Computed values

silver interstitial in amorphous HfO$_2$, charge q = -1, E$_F$ − E$_{VBM}$ = E$_g$/2, mean of the per-cell minimum-energy sites by HSE06 on r²SCAN geometries (remark: not checked against measurements; a learned potential made the glass; an electronic state is unsure; the glass settled further in some cells) -> insertion energy relative to an isolated Ag atom 1.30 eV
PtAl$_2$ (platinum dialuminide) (space group Fm$\bar{3}$m, no. 225), Ca atom occupying an Al lattice site (Ca$_\text{Al}$), rich limits from the elemental reference phases or the onset of spontaneous vacancy formation, neglecting secondary compound phases by r2SCAN (remark: not checked against measurements) -> defect formation energy of dissolved Ca, Pt-rich chemical potentials, bulk Ca reference -0.28 eV, defect formation energy of dissolved Ca, Al-rich chemical potentials, bulk Ca reference 1.17 eV
NbAl$_3$ (niobium trialuminide) (space group I4/mmm, no. 139), Ru atom occupying an Al lattice site (Ru$_\text{Al}$), most favorable crystallographically distinct site by r2SCAN (remark: not checked against measurements) -> dissolution energy of Ru with elemental bulk Ru and Al as reference states 1.32 eV
Ni2Al3 (space group P-3m1), Sc on Al's site, the lowest of the inequivalent sites by optB86b-vdW on r²SCAN geometries (remark: not checked against measurements) -> dissolution energy of Sc with elemental bulk Sc and Al as reference states 0.62 eV
IrO$_2$ (iridium oxide) (space group P4$_2$/mnm, no. 136), Bi atom occupying an O lattice site (Bi$_\text{O}$), rich limits from the elemental reference phases or the onset of spontaneous vacancy formation, neglecting secondary compound phases by optB86b-vdW on r²SCAN geometries (remark: not checked against measurements) -> defect formation energy of dissolved Bi, Ir-rich chemical potentials, bulk Bi reference 7.25 eV, defect formation energy of dissolved Bi, O-rich chemical potentials, bulk Bi reference 8.66 eV
Ni$_3$Si (trinickel silicide) (space group Pm$\bar{3}$m, no. 221), Y atom occupying a Si lattice site (Y$_\text{Si}$), rich limits from the elemental reference phases or the onset of spontaneous vacancy formation, neglecting secondary compound phases by r2SCAN (remark: not checked against measurements) -> defect formation energy of dissolved Y, Ni-rich chemical potentials, bulk Y reference 0.49 eV, defect formation energy of dissolved Y, Si-rich chemical potentials, bulk Y reference 2.23 eV
WSi$_2$ (tungsten disilicide) (space group I4/mmm, no. 139), F bound to the W vacancy, F adjacent to 1 Si, relative to the defect-free crystal and gas-phase F$_2$, pure W as reservoir for the removed W by r2SCAN (remark: not checked against measurements; vacancy energies converge slowly with the cell's size in this crystal) -> solution energy without ZPE correction 1.48 eV, heat of solution with zero-point correction 1.51 eV
IrSi (iridium monosilicide) (space group Pnma, no. 62), Sb atom occupying an Ir lattice site (Sb$_\text{Ir}$), rich limits from the elemental reference phases or the onset of spontaneous vacancy formation, neglecting secondary compound phases by optB86b-vdW on r²SCAN geometries (remark: not checked against measurements) -> defect formation energy of dissolved Sb, Ir-rich chemical potentials, bulk Sb reference 2.83 eV, defect formation energy of dissolved Sb, Si-rich chemical potentials, bulk Sb reference 1.54 eV
Ti5Si3 (space group P63/mcm), He trapped at a vacancy of Ti, the lowest of the inequivalent Ti sites, He next to 8 Ti and 6 Si, including the vacancy's formation, He taken from He gas, removed Ti referred to the pure element by r²SCAN+rVV10 on rescaled r²SCAN geometries (remark: not checked against measurements) -> solution energy without ZPE correction 4.33 eV, ΔE$_{sol}$ (with r2SCAN ZPE correction) 4.42 eV
aluminum interstitial in amorphous NbN, seeded in the largest open-volume sites and relaxed, site-averaged by RPBE on r²SCAN geometries (remark: not checked against measurements; a learned potential made the glass; an estimate, as the glass settled further at some sites; the glass settled further at some sites) -> formation energy in the Al-rich limit (bulk Al reference) 0.14 eV
TiSi$_2$ (titanium disilicide) (space group Cmcm, no. 63), Co interstitial (Co$_\text{i}$) by RPBE on r²SCAN geometries (remark: not checked against measurements) -> Co defect formation energy (reference: elemental bulk Co) -0.35 eV
RhSi (rhodium silicide) (space group Pnma, no. 62), Sb interstitial (Sb$_\text{i}$) by r2SCAN (remark: not checked against measurements; it pushes an atom of Si off its site) -> Sb defect formation energy (reference: elemental bulk Sb) 3.52 eV
V$_2$N (divanadium nitride) (space group P$\bar{3}$1m, no. 162), F interstitial (F$_\text{i}$), most stable position, F coordination: 6 V + 8 N, F source: F$_2$(g) by PBEsol on rescaled r²SCAN geometries (remark: not checked against measurements) -> solution energy without ZPE correction -0.07 eV, ΔE$_{sol}$ (with r2SCAN ZPE correction) -0.05 eV
an extra Co atom in amorphous silicon oxycarbide with 9% C and no H, charge +2, Fermi level at mid-gap, mean over cells' lowest sites by PBEsol on r²SCAN geometries (remark: not checked against measurements; the glass is a bond-switching model) -> formation energy in the Co-rich limit (bulk Co reference) 4.78 eV, insertion energy relative to an isolated Co atom -1.04 eV
amorphous SiO_x (x = 1.5) in a supercell of composition Si$_{44}$O$_{66}$, one NH3 molecule, energetically preferred site in one glass model, centered 2.2 Å from the nearest atom of the unperturbed network, closest approach N–Si at 1.96 Å by PBE0-D3(BJ) on r²SCAN+rVV10 geometries (remark: not checked against measurements; the glass is a bond-switching model) -> insertion energy (from the gas phase, negative when bound) -0.72 eV
an extra Ge atom in amorphous Ta2O5, charge 0, mean over cells' lowest sites by r2SCAN (remark: not checked against measurements; a learned potential made the glass; the glass settled further in some cells) -> formation energy in the Ge-rich limit (bulk Ge reference) 2.03 eV, insertion energy relative to an isolated Ge atom -1.84 eV
Ti2AlC (space group P63/mmc), P trapped at a vacancy of Ti, P next to 5 Ti and 7 Al, one Al atom moved from its own site to a site of Ti, including the vacancy's formation, P taken from P2 gas, removed Ti referred to the pure element by r2SCAN (remark: not checked against measurements) -> solution energy without ZPE correction 0.29 eV, heat of solution with zero-point correction 0.29 eV
Mo$_3$Al (space group Pm$\bar{3}$n, no. 223), Y atom occupying an Al lattice site (Y$_\text{Al}$), rich limits from the elemental reference phases or the onset of spontaneous vacancy formation, neglecting secondary compound phases by PBEsol on r²SCAN geometries (remark: not checked against measurements) -> defect formation energy of dissolved Y, Mo-rich chemical potentials, bulk Y reference 2.69 eV, defect formation energy of dissolved Y, Al-rich chemical potentials, bulk Y reference 3.65 eV
Ti$_2$CN (space group I4$_1$/amd, no. 141), Ge atom occupying a N lattice site (Ge$_\text{N}$), atomically ordered alloy by PBEsol on r²SCAN geometries (remark: not checked against measurements) -> dissolution energy of Ge with bulk Ge and N$_2$ as reference states 6.32 eV
germanium interstitial in amorphous Ta$_{39}$Al$_{14}$N$_{47}$, seeded in the largest open-volume sites and relaxed, site-averaged by PBEsol on r²SCAN geometries (remark: not checked against measurements; a learned potential made the glass) -> formation energy in the Ge-rich limit (bulk Ge reference) 1.88 eV
Au (gold) (space group Fm$\bar{3}$m, no. 225), Os on a lattice site (Os$_\text{Au}$) by PBEsol on r²SCAN geometries (remark: not checked against measurements; a moment differs between the k-meshes) -> Os defect formation energy (reference: elemental bulk Os) 2.33 eV
Nb$_4$N$_3$ (space group I4/mmm, no. 139), Ag atom occupying a Nb lattice site (Ag$_\text{Nb}$), most favorable crystallographically distinct site by PBEsol on r²SCAN geometries (remark: not checked against measurements) -> dissolution energy of Ag with elemental bulk Ag and Nb as reference states 3.64 eV
lithium interstitial in amorphous NbN, seeded in the largest open-volume sites and relaxed, site-averaged by PBEsol on r²SCAN geometries (remark: not checked against measurements; a learned potential made the glass) -> formation energy in the Li-rich limit (bulk Li reference) -0.75 eV
Ta2C (space group P-3m1), Hf on Ta's site by RPBE on r²SCAN geometries (remark: not checked against measurements) -> dissolution energy of Hf with elemental bulk Hf and Ta as reference states 0.04 eV
TaN (tantalum nitride) (space group P$\bar{6}$m2, no. 187), Ge atom occupying a N lattice site (Ge$_\text{N}$), rich limits from the elemental reference phases or the onset of spontaneous vacancy formation, neglecting secondary compound phases by optB86b-vdW on r²SCAN geometries (remark: not checked against measurements; may not be converged with the cell's size) -> defect formation energy of dissolved Ge, Ta-rich chemical potentials, bulk Ge reference 4.26 eV, defect formation energy of dissolved Ge, N-rich chemical potentials, bulk Ge reference 6.92 eV
a-SiO$_2$ with one OH per six Si and one extra Ga atom, charge q = +1, E$_F$ − E$_{VBM}$ = E$_g$/2, mean of the per-cell minimum-energy sites by PBEsol on r²SCAN geometries (remark: not checked against measurements; the glass is a bond-switching model) -> formation energy in the Ga-rich limit (bulk Ga reference) 0.62 eV, insertion energy relative to an isolated Ga atom -2.45 eV
molybdenum interstitial in amorphous Hf$_2$Si$_2$O$_5$N$_2$, charge q = +3, E$_F$ − E$_{VBM}$ = E$_g$/2, mean of the per-cell minimum-energy sites by r2SCAN (remark: not checked against measurements; a learned potential made the glass) -> formation energy in the Mo-rich limit (bulk Mo reference) 2.32 eV, insertion energy relative to an isolated Mo atom -3.29 eV
TiSi (space group Pnma), Ca on Si's site, rich limits set by the pure elements or spontaneous vacancies, ignoring other compounds by RPBE on r²SCAN geometries (remark: not checked against measurements) -> defect formation energy of dissolved Ca, Ti-rich chemical potentials, bulk Ca reference 3.48 eV, defect formation energy of dissolved Ca, Si-rich chemical potentials, bulk Ca reference 4.96 eV
NiSi$_2$ (nickel disilicide) (space group Fm$\bar{3}$m, no. 225), C interstitial (C$_\text{i}$), most stable position, C coordination: 3 Si + 1 Ni, C precursor: CH$_4$, by-product: H$_2$ by r2SCAN (remark: not checked against measurements) -> solution energy without ZPE correction 4.81 eV, heat of solution with zero-point correction 4.27 eV
W$_2$C (ditungsten carbide) (space group P$\bar{3}$1m, no. 162), Rh atom occupying a W lattice site (Rh$_\text{W}$), rich limits from the elemental reference phases or the onset of spontaneous vacancy formation, neglecting secondary compound phases by PBEsol on r²SCAN geometries (remark: not checked against measurements) -> defect formation energy of dissolved Rh, W-rich chemical potentials, bulk Rh reference 0.71 eV, defect formation energy of dissolved Rh, C-rich chemical potentials, bulk Rh reference 0.60 eV
an extra Ti atom in amorphous SiO2, charge +2, Fermi level at mid-gap, mean over cells' lowest sites by DD-PBE0 on r²SCAN geometries (remark: not checked against measurements; a learned potential made the glass) -> insertion energy relative to an isolated Ti atom -4.31 eV
Ta (tantalum) (space group Im$\bar{3}$m, no. 229), Pd on a lattice site (Pd$_\text{Ta}$) by optB86b-vdW on r²SCAN geometries (remark: not checked against measurements) -> Pd defect formation energy (reference: elemental bulk Pd) -0.72 eV